Calculated properties

Ca2N2Cl in C2/c; DFT-PBEsol; average Ca-site bond length (5 nearest neighbors): 2.450 Å